First-principles data

Crystal & Symmetry & Method & Magnetic moment per atom [Bohr magnetons per atom] \\
\hline
Cu$_{3}$MgZn$_{3}$ & I$\bar{4}$3m & r2SCAN meta-GGA & 0.00 \\
Ca$_{4}$Li$_{10}$NaNbS$_{20}$Si$_{4}$ & C2 & r²SCAN+rVV10 & 0.00 \\
In$_{2}$Nb$_{6}$P$_{3}$S$_{6}$ & P$\bar{6}$2m & r2SCAN meta-GGA & 0.00 \\
Cu$_{2}$O$_{11}$Ti$_{5}$ & P$\bar{1}$ & r²SCAN+U & 0.00 \\